Simulation summary

orthorhombic ZrTiIr in Imma, No. 74
functional: r2SCAN
formation energy: -0.84 eV per atom

YFeAl in Amm2
functional: r2SCAN
average volume per atom: 18.7 Å3/atom

tetragonal BaPt2SnSb in P4/nmm, No. 129
functional: r2SCAN
colour parameter L*: 78
a* (CIELAB colour): -4
CIELAB b*: 20
chroma (C*_ab): 20

rhombohedral ZnIn2GeO6 in R3, No. 146
functional: r2SCAN
elastic stiffness C11: 305 GPa
elastic stiffness C12: 148 GPa
elastic stiffness C13: 77.5 GPa
elastic stiffness C33: 203 GPa
elastic stiffness C44: 51.7 GPa
elastic stiffness C14: 20.3 GPa

monoclinic Ta2Ir2SnGe in Pm, No. 6
functional: r2SCAN
formation energy: -0.65 eV per atom

monoclinic In2NpBr4F2 in C2/m, No. 12
functional: r2SCAN+rVV10 shifted to the HSE06 gap
principal refractive index at 589 nm (axis inclined 48° to c): 2.05
n (E ∥ b, λ = 589 nm): 2.27
n(589 nm) at 37° from the a axis: 2.37

KTl2Cu2F7 in I4/mmm
functional: HSE06
calculated energy band gap: 2.63 eV

ZnMo2O4 in Fd-3m
functional: r2SCAN+U
elastic shear modulus: 41.9 GPa
E-modulus: 116 GPa
Poisson's ratio (μ): 0.39
mass per unit volume: 6.34 g/cm^3
B: 170 GPa
universal anisotropy index A^U: 0.06

tetragonal BeCoI4 in I-4, No. 82
functional: r2SCAN+U+rVV10 shifted to the HSE06 gap
energy at which direct absorption first reaches 1 per micrometre: 3.16 eV
calculated optical absorption onset relative to E_g: 0.13 eV
energy at which direct absorption first reaches 10 per micrometre: 3.27 eV
direct optical absorption coefficient α at λ = 589 nm: 0.00 per μm
ideal solar cell efficiency for a 0.5 μm thick absorber with direct absorption only: 3.0 %

La4In2S in C2/m
functional: r2SCAN
ρλ along the worst axis: 78.5 ×10⁻¹⁶ Ω m²

tetragonal Ti2TaCo in P4/mmm, No. 123
functional: r2SCAN
unsigned on-site spin magnetic moment (Co, w/ SOC): 1.33 μB
total spin magnetization with SOC: 0.76 μB per formula unit

monoclinic Na2PSeS2 in C2/m, No. 12
functional: r2SCAN
CBM effective mass: 0.66 m0

monoclinic BGGS (BaGa2GeS6) in C2/c, No. 15
functional: r2SCAN+rVV10
hole effective mass along the b axis: 0.79 m0
m_h* normal to the bc plane: 0.92 m0
c-axis hole effective mass: 4.4 m0

monoclinic Cs2Mg3F8 in C2/m, No. 12
functional: r2SCAN
average volume per atom: 17.0 Å3/atom

orthorhombic RbK2MgCl5 in Immm, No. 71
functional: HSE06
calculated energy band gap: 6.11 eV

orthorhombic Sr2Au3 in Cmcm, No. 63
functional: r2SCAN
Re(ε) at 633 nm: -4.0
ε″(633 nm): 11

C14H12F12I2N2 in P-1
functional: r2SCAN+rVV10
band gap pressure coefficient: -74.6 meV/GPa
calculated ∂E_g/∂(ln V): 0.81 eV
calculated a_V (lowest direct gap): 0.80 eV
B: 10.9 GPa

FeRhPt2 in P4/mmm
functional: r2SCAN
Im ε_inter at ħω = 0.5 eV: 50
Im ε_inter at ħω = 0.75 eV: 55
Im ε_inter at ħω = 1 eV: 51
Im ε_inter at ħω = 1.25 eV: 53
Im ε_inter at ħω = 1.5 eV: 44
Im ε_inter at ħω = 2 eV: 37

Y4AgInO in Cmcm
functional: r2SCAN
average Bader charge of Y: 1.54 e
average Bader charge of Ag: -2.31 e
average Bader charge of In: -2.31 e
average Bader charge of O: -1.56 e

trigonal SrCrReO6 in P312, No. 149
functional: r2SCAN+U
calculated energy band gap: 1.41 eV

monoclinic Cs3Rb2NaBr6 in C2/m, No. 12
functional: r2SCAN+rVV10
average Bader charge of Cs: 0.83 e
average Bader charge of Rb: 0.83 e
average Bader charge of Na: 0.89 e
average Bader charge of Br: -0.84 e

SrCu4BiP2 in P4/mmm
functional: r2SCAN
remark: metallic, and in good metals electrons carry most of the heat
Pugh's ductility index (B/G): 2.08
longitudinal speed of sound: 4.08 km s⁻¹
v_t: 2.21 km s⁻¹
average sound speed v_avg: 2.47 km s⁻¹
Debye characteristic temperature: 278 K
minimal lattice thermal conductivity (k_min): 0.68 W/(m K)

hexagonal SrPt3ZnB in P6/mmm, No. 191
functional: r2SCAN
formation energy: -0.81 eV per atom

monoclinic V2Cr4Ge3C3 in C2/c, No. 15
functional: r2SCAN
g(E_F): 0.74 per eV per atom